Computed values

* gaseous InMePh, name: methyl(phenyl)indium: ωB97X-D3(BJ) length of the shortest bond between central In and ligand C 2.169 Å, longest centre–ligand distance r_max(In–C) 2.180 Å, carbon–indium–carbon angle 115 °
* an As vacancy near the interface of Al2O3 on cation-terminated In0.5Ga0.5As(001), 4.8 Å into the In0.5Ga0.5As from interface 2, the lower cation-terminated (001) face of In0.5Ga0.5As against Al2O3, at a site bonded to 2 Ga + 2 In, Fermi level at the VBM of In0.5Ga0.5As, against grey As: HSE06 hybrid DFT (remark: one site in one model; not checked against measurements) ΔEf, charge state +3 2.54 eV, ΔEf, charge state +2 2.70 eV, ΔEf, charge state +1 2.23 eV, ΔEf, charge state 0 2.99 eV, ΔEf, charge state -1 3.51 eV
* an isolated pair of neutral Al and Ba atoms, lowest electronic state found, head-on collision, by centre-of-mass energy: scalar-relativistic Hartree-Fock (remark: not checked against measurements) minimum approach distance at an energy of 1 eV 2.456 Å, minimum approach distance at an energy of 3 eV 2.195 Å, minimum approach distance at an energy of 10 eV 1.817 Å, minimum approach distance at an energy of 30 eV 1.477 Å, minimum approach distance at an energy of 100 eV 1.110 Å, minimum approach distance at an energy of 300 eV 0.807 Å
* substrate-free ZrO2 film 6 cation layers thick, cut parallel to the (101) plane of the tetragonal P42/nmc crystal, orientation referred to a 3.6 Å × 3.6 Å × 5.2 Å cell, uncovered faces, each 45 Å² cell containing 2 Al in place of central-layer Zr plus 1 O vacancy: r²SCAN+rVV10 (remark: not checked against measurements; the doped film is only metastable) solution energy E_sol with respect to α-alumina and monoclinic ZrO2 1.320 eV per Al, magnitude of the change in the vacuum-level step ΔE_vac due to doping 0.08 eV
* α-Al2O3 in R-3c, no. 167, oxygen self-interstitial, lowest-energy structure taken separately for each charge: DD-r²SCAN (remark: not checked against measurements) V_rel (q = 0) 7.5 Å^3, formation energy sensitivity to equibiaxial tensile strain in the (001) plane for the defect with charge 0, ∂E_form/∂ε -234 meV/%, dE_f/dε for uniaxial stress ∥ [100] (ε > 0 in tension, q = 0, min. over orientations) -105 meV/%, strain derivative of the defect formation energy for uniaxial stress along [100] (tensile strain positive), charge state 0, maximum over defect orientations -38 meV/%
* a-InGaZnO4 (cooling rate 270 K/ps), Ga atom (bonded to 4 O; 3.68 Å from the defect) at an O vacancy holding one H (charge -1; as H on metal; the missing O was bonded to 2 In and 1 Zn; nearest metals In at 1.9 Å, In at 2.0 Å, In at 2.6 Å, Ga at 3.2 Å and Ga at 3.3 Å): r2SCAN meta-GGA (remark: such values missed their lab check; a learned potential made the glass; metals trap two of the electrons, and in HSE06 such forms are almost never as stable as charge +1; includes a lasting rearrangement of the glass; the sign means little, as η is near 1) ⁷¹Ga quadrupolar coupling constant C_Q 16.6 MHz, quadrupolar asymmetry 1
* Ti at the coincidence interface of Cu(111) with Si-terminated 3C-SiC(111), one solute atom per 0.72 nm², matched at 13:9 surface cells, rotated by 13.9°, SiC strained by -1.4% and -1.4%: r2SCAN meta-GGA (remark: not checked against measurements; an idealized interface, with no sites tried inside the SiC; the conductor would break within itself first; includes a transfer of charge that parted faces wouldn't have) E_seg^FS, solute from a bulk substitutional site in Cu to the SiC fracture surface (negative = binding) -0.31 eV
* a-In-Ga-O (cation ratio In:Ga = 3:1), O atom (bonded to 2 In and 1 Ga at 1.84 to 2.15 Å) (the lower in coupling of 2 such), defect-free, melt-quenched sample 3: r²SCAN with semicore states (remark: such values missed their lab check; a learned potential made the glass) NQCC C_Q for ¹⁷O 3.29 MHz
* Si(100)-(2×1), with one H on each dimer atom, carrying the product of Mo(CO)6 → Mo(CO)5* + CO, H2 adsorbed, cell footprint 1.18 nm², gas pressure set to 10 Pa: transition-state theory on ωB97M-V//r²SCAN+rVV10 (remark: not checked against measurements) log10 θ_mol,eq (fractional, non-reactive) at 250 °C -6.8
* clean copper (110) surface, reaction aniline → NHPh* + H* (by N-H scission), cell footprint 1.08 nm², gas pressure set to 10 Pa: transition-state theory on optB88-vdW//r²SCAN+rVV10 (remark: r2SCAN+rVV10 missed its lab check on sticking probabilities) Arrhenius activation energy for reaction from the adsorbed state (250 °C) 1.10 eV, lg(k/s⁻¹) for the reaction starting from the adsorbed state, 250 °C 2.6, common logarithm of the rate coefficient for the reverse process (per second) at 250 °C 4.1, lg of the reactive collision probability at the surface at 250 °C -4.3
* CH3I/W(110) adsorption system: detailed balance with unit sticking on rev-vdW-DF2 (remark: this method missed its lab check on binding energies) log10 k_des(200 °C) in s⁻¹ 2.7, log10 k_des(300 °C) in s⁻¹ 4.8, log10 k_des(400 °C) in s⁻¹ 6.3
* acetic acid adsorbed on amorphous SiO2 with 4.1 Si-CH3 per nm², coverage 0.69 × 10¹⁴ cm⁻², molecular state: RPA+rSE@PBEsol//r²SCAN+rVV10 (remark: not checked against measurements; one small patch, and a learned potential made the glass; at best metastable, as a reacted form is lower in r2SCAN+rVV10) ΔE_ads (negative means binding) -0.56 eV